{"compound": "rearranged form of amorphous Si3N4 with NH2 and NH", "system": "recoil ejection of NH from the surface, kick along the outward normal to the group NH as a whole, which has 2 N-Si bonds to the surface and whose N lies 2.12 Å below the highest atom, 1.16 nm² cell at 0 K, one trajectory after a recoil of 10.53 eV", "method": "r²SCAN molecular dynamics", "remark": "a learned potential made the glass", "vertical displacement of NH at 57.8 fs [Å]": 3.50, "vertical displacement of NH at 72.8 fs [Å]": 4.03, "vertical displacement of NH at 87.8 fs [Å]": 4.53}
{"compound": "isolated neutral Be–In diatomic system", "system": "lowest electronic state found, relative to the separate atoms", "method": "scalar-relativistic Hartree-Fock", "remark": "not checked against measurements", "pair potential V(r) at r = 0.9 Å [eV]": 63.45, "pair potential V(r) at r = 1 Å [eV]": 41.75, "pair potential V(r) at r = 1.1 Å [eV]": 28.37, "pair potential V(r) at r = 1.2 Å [eV]": 19.74, "pair potential V(r) at r = 1.3 Å [eV]": 13.92, "pair potential V(r) at r = 1.4 Å [eV]": 9.850}
{"compound": "amorphous In-Ga-Zn oxide (In:Ga:Zn = 4:2:3)", "system": "In atom (bonded to 5 O; 3.37 Å from the defect) at an O vacancy (charge +2; the missing O was bonded to 3 In and 1 Ga; nearest metals In at 2.0 Å, In at 2.4 Å, In at 2.7 Å, Ga at 2.9 Å and In at 3.2 Å)", "method": "LAK on r²SCAN geometries", "remark": "such values missed their lab check, which had only other elements; a learned potential made the glass", "¹¹⁵In nuclear quadrupole coupling constant (C_Q) [MHz]": -252}
{"compound": "gas-phase dissociative electron attachment e⁻ + Ta(NMe2)2 → Ta(NMe2)⁻ + NMe2", "method": "PBE0-D3(BJ)//ωB97X-D3(BJ)", "remark": "not checked against measurements", "thermochemical threshold at 0 K [eV]": 3.57}
{"compound": "gas-phase dissociative ionization e⁻ + As(NMe2)3 → As(NMe2)2 + NMe2⁺ + 2 e⁻", "method": "r²SCAN-D4//ωB97X-D3(BJ)", "remark": "not checked against measurements; a ground state's spin is unsure; the ion is taken intact, though it has a lower isomer", "thermochemical threshold at 0 K [eV]": 10.76}
{"compound": "one Hf atom on free-standing monolayer h-BN with a 21.8° tilt boundary of pentagons and heptagons, with B-B bonds", "system": "where it lands from above", "method": "r²SCAN+rVV10", "remark": "this method missed its lab check", "height above the mid-plane of the sheet [Å]": 1.70}
{"compound": "Al7BN8", "space_group": "Cm", "system": "interstitial O, an ordered alloy", "method": "DD-RSH-CAM", "remark": "a lower state may be missing; this method missed its lab check", "lower end of the stable charge-state range [e]": -2}
{"compound": "Ru(0001)-(2×2)-O (0.25 ML, hcp sites)", "system": "reaction Hf(NMe2)4 → Hf(NMe2)3* + NMe2* (Hf(NMe2)4 = tetrakis(dimethylamido)hafnium), 1.01 nm² cell, gas at 10 Pa", "method": "transition-state theory on rev-vdW-DF2//r²SCAN+rVV10", "remark": "this method missed its lab check on sticking probabilities; crowded by its periodic images; the saddle may be that of another motion", "lg(k/s⁻¹) for the reaction starting from the adsorbed state, 250 °C": 10.2}
{"compound": "SiBr₂I₂ surface species on an WSi₂(112) slab (tetragonal, Si-terminated)", "method": "rev-vdW-DF2", "remark": "an adsorbate has partly split; a pose with a barely broken bond is lower; some starts fell apart, so it may be short-lived", "nearest surface Si distance from adsorbate Br [Å]": 2.37, "nearest surface Si distance from adsorbate I [Å]": 2.57, "d_max(Br-Si) within the adsorbate [Å]": 2.75, "d_max(Si-I) within the adsorbate [Å]": 2.97}
{"compound": "the gas-phase dissociative electron attachment e⁻ + ZnHF → ZnH⁻ + F", "method": "ωB97M-V//ωB97X-D3(BJ)", "remark": "not checked against measurements", "thermochemical threshold at 0 K [eV]": 4.65}
{"compound": "gas-phase reaction SiH3(NHEt) → SiH3(NH2) + C2H4", "method": "PBE0-D3(BJ)", "remark": "not checked against measurements", "ΔH‡ (298 K), one step [kJ/mol]": 288.2, "activation entropy ΔS‡ at T = 298 K and p = 1 bar for a single step [J/(mol K)]": -4}
{"compound": "(Al, F) co-substituted perovskite BaTiO₃ (1 Al on Ti sites and 1 F on O sites per 8 formula units)", "system": "lowest arrangement found, stress-free, space group Cm, pseudocubic axes a ≤ b ≤ c", "method": "LDA", "remark": "not checked against measurements; includes local shifts around the defects", "mean Ti polar displacement ⟨ua⟩ [Å]": 0.009, "average Ti polar off-centering along b [Å]": 0.009, "average polar shift of Ti in the c direction [Å]": 0.128}
{"compound": "vacancy of Se beside a vacancy of Se in free-standing monolayer PdSe2 (pentagonal)", "method": "r²SCAN+rVV10", "remark": "such values missed their lab check", "transition level ε(0/+1) measured from the VBM [eV]": 0.07, "transition level ε(0/+1) measured down from the CBM [eV]": 1.54, "(+1/0) transition level referenced to vacuum [eV]": -5.54, "transition level ε(-1/0) measured from the VBM [eV]": 1.32, "transition level ε(-1/0) measured down from the CBM [eV]": 0.29, "(0/-1) transition level referenced to vacuum [eV]": -4.29}
{"compound": "bilayer of MoSSe (S-Mo-Se from the bottom) on MoSe2 with its upper layer shifted 1/6 of the cell's long diagonal from AbA AcA stacking", "system": "sites lettered from the bottom, anions in capitals, strained to a common lattice, AbA BaB is at 1/3", "method": "r²SCAN+rVV10", "remark": "not checked against measurements", "energy difference ΔE with respect to the AbA BaB stacking order [meV per unit cell]": 45.69, "d_int (distance between the layers' facing atomic planes) [Å]": 3.507, "potential step (top vacuum minus bottom vacuum) [mV]": 663.7}
{"compound": "amorphous SiO₂ surface at a coverage of 4.1 Si-CH₃ groups per nm²", "system": "Cl atom (bonded to Si of the surface) of reacted ZrCl4 (split into Cl3Zr (on O) and Cl (on Si)), coverage 0.69 per nm²", "method": "r²SCAN ΔSCF on r²SCAN+rVV10 geometries", "remark": "not checked against measurements; one small patch, and a learned potential made the glass; other products may be lower", "Cl 2p3/2 binding energy shift relative to Cl bonded to Zr in gas-phase ZrCl₄ [eV]": -1.29, "Cl 2p3/2 initial-state shift vs. Zr-bound Cl in ZrCl₄(g) [eV]": -0.91, "final-state term of ΔBE(Cl 2p3/2) vs. gas-phase ZrCl₄ (reference Cl bonded to Zr) [eV]": -0.38}
{"compound": "amorphous In-Ga-Zn oxide (In:Ga:Zn = 10:1:1)", "system": "O atom (neighbours In at 2.04 Å (which has 5 O), In at 2.14 Å (6 O), In at 2.17 Å (6 O)), defect-free, quenched sample 3, rearranged to a lower form, 1 eV broadening, energy scale calibrated to ZnO's measured peak", "method": "LAK with a full core hole on r²SCAN geometries", "remark": "such values missed their lab check; a learned potential made the glass", "rising-edge energy at 0.25 Mb in the O K-edge absorption spectrum [eV]": 531.44, "O K-edge absorption centroid position in the 528–548 eV window [eV]": 538.27, "photon energy of the 1st of 3 absorption maxima at the oxygen K edge [eV]": 533.4, "hν at the 2nd of 3 O K-edge absorption maxima [eV]": 536.1, "O K-edge XAS peak energy E_peak (3rd of 3) [eV]": 538.4}